First-principles data

the gas-phase dissociative ionization e⁻ + W(CO)4(PF3) → W(CO)3(PF3)⁺ + CO + 2 e⁻
functional: B2GP-PLYP-D3(BJ)//ωB97X-D3(BJ)
remark: not checked against measurements
thermochemical threshold energy at 0 K: 10.36 eV

gas-phase dissociative ionization e⁻ + IrCp(CO)(PH3) → IrCp(CO) + PH3⁺ + 2 e⁻
functional: PBE0-D3(BJ)//ωB97X-D3(BJ)
remark: not checked against measurements; a ground state's spin is unsure
thermochemical threshold energy at 0 K: 12.27 eV

the gas-phase dissociative electron attachment e⁻ + CF3CH2CH3 → CF3⁻ + C2H5, parent molecule: 1,1,1-trifluoropropane
functional: B2GP-PLYP-D3(BJ)//ωB97X-D3(BJ)
remark: not checked against measurements
thermochemical threshold energy at 0 K: 2.55 eV

gas-phase ion-pair formation e⁻ + GaMe(tBu) → GaMe⁺ + tBu⁻ + e⁻
functional: ωB97M-V//ωB97X-D3(BJ)
remark: not checked against measurements
thermochemical threshold energy at 0 K: 8.85 eV

polar dissociation of an isolated ZrF4(AsH3) molecule to ZrF3(AsH3)⁺ and F⁻ by electron impact
functional: r2SCAN-D4//ωB97X-D3(BJ)
remark: not checked against measurements
thermochemical threshold energy at 0 K: 9.66 eV

gas-phase dissociative electron attachment e⁻ + BH2(NHtBu) → BH2 + NHtBu⁻
functional: CCSD(T)//ωB97X-D3(BJ)
remark: not checked against measurements
thermochemical threshold energy at 0 K: 5.03 eV

gas-phase ion-pair formation e⁻ + Rh(EtCp)(CO)2 → Rh(CO)2⁺ + EtCp⁻ + e⁻
functional: ωB97M-V//ωB97X-D3(BJ)
remark: not checked against measurements; a ground state's spin is unsure
thermochemical threshold energy at 0 K: 9.72 eV

the gas-phase ion-pair formation e⁻ + MgCp(NCO) → MgCp⁺ + NCO⁻ + e⁻
functional: r2SCAN-D4//ωB97X-D3(BJ)
remark: not checked against measurements
thermochemical threshold energy at 0 K: 7.97 eV

gas-phase ion-pair formation e⁻ + MoCp2Cl → MoCp2⁺ + Cl⁻ + e⁻
functional: B2GP-PLYP-D3(BJ)//ωB97X-D3(BJ)
remark: not checked against measurements
thermochemical threshold energy at 0 K: 6.03 eV

gas-phase dissociative ionization e⁻ + EtPO3H2 → CH3CH2PO2OH + H⁺ + 2 e⁻, parent molecule: ethylphosphonic acid
functional: B2GP-PLYP-D3(BJ)//ωB97X-D3(BJ)
remark: not checked against measurements
thermochemical threshold energy at 0 K: 18.36 eV

gas-phase ion-pair formation e⁻ + RuCp(allyl) → Ru(allyl)⁺ + Cp⁻ + e⁻
functional: r2SCAN-D4//ωB97X-D3(BJ)
remark: not checked against measurements
thermochemical threshold energy at 0 K: 9.15 eV

gas-phase electron-impact dissociative ionization Co(CO)4 + e⁻ → CO⁺ + Co(CO)3 + 2e⁻
functional: ωB97M-V//ωB97X-D3(BJ)
remark: not checked against measurements
thermochemical threshold energy at 0 K: 15.28 eV

NbCl3 + O⁻ channel of DEA to gaseous NbOCl3
functional: r2SCAN-D4//ωB97X-D3(BJ)
remark: not checked against measurements
thermochemical threshold energy at 0 K: 6.18 eV

dissociative electron capture by gaseous GaClBr to give GaCl⁻ and atomic bromine
functional: B2GP-PLYP-D3(BJ)//ωB97X-D3(BJ)
remark: not checked against measurements
thermochemical threshold energy at 0 K: 1.34 eV

gas-phase EI fragmentation TaCl2Br + e⁻ → [TaCl2]⁺ + Br + 2e⁻
functional: CCSD(T)//ωB97X-D3(BJ)
remark: not checked against measurements; a ground state's spin is unsure
thermochemical threshold energy at 0 K: 11.81 eV

dissociative ionization of gaseous GaF3(C2H4) to GaF3⁺ + C2H4 + 2e⁻ by electron impact
functional: r2SCAN-D4//ωB97X-D3(BJ)
remark: not checked against measurements
thermochemical threshold energy at 0 K: 14.24 eV

gas-phase dissociative electron attachment e⁻ + AlMe2(NEtMe) → AlMe2⁻ + NEtMe
functional: r2SCAN-D4//ωB97X-D3(BJ)
remark: not checked against measurements
thermochemical threshold energy at 0 K: 3.02 eV

gas-phase dissociative electron attachment e⁻ + GeMe2F → GeMe2⁻ + F
functional: r2SCAN-D4//ωB97X-D3(BJ)
remark: not checked against measurements
thermochemical threshold energy at 0 K: 3.86 eV

gas-phase dissociative ionization e⁻ + GaMe3(CO) → GaMe2(CO)⁺ + CH3 + 2 e⁻
functional: PBE0-D3(BJ)//ωB97X-D3(BJ)
remark: not checked against measurements
thermochemical threshold energy at 0 K: 8.78 eV

gas-phase ion-pair formation e⁻ + Si(vinyl)Cl2 → SiCl2⁻ + C2H3⁺ + e⁻
functional: ωB97M-V//ωB97X-D3(BJ)
remark: not checked against measurements
thermochemical threshold energy at 0 K: 9.61 eV

gas-phase ion-pair formation e⁻ + SeH(OMe) → Se(OMe)⁺ + H⁻ + e⁻
functional: ωB97M-V//ωB97X-D3(BJ)
remark: not checked against measurements
thermochemical threshold energy at 0 K: 10.90 eV

gas-phase dissociative ionization e⁻ + (SiMe2OMe)2O → CH3Si(O)(CH3)OCH3 + SiMe2(OMe)⁺ + 2 e⁻, parent molecule: 1,3-dimethoxytetramethyldisiloxane
functional: PBE0-D3(BJ)//ωB97X-D3(BJ)
remark: not checked against measurements
thermochemical threshold energy at 0 K: 11.81 eV

gas-phase dissociative ionization e⁻ + SiH2(NHtBu) → SiH2⁺ + NHtBu + 2 e⁻
functional: r2SCAN-D4//ωB97X-D3(BJ)
remark: not checked against measurements
thermochemical threshold energy at 0 K: 12.25 eV

gas-phase dissociative ionization e⁻ + Mg(NMe2) → Mg⁺ + NMe2 + 2 e⁻
functional: PBE0-D3(BJ)//ωB97X-D3(BJ)
remark: not checked against measurements
thermochemical threshold energy at 0 K: 8.80 eV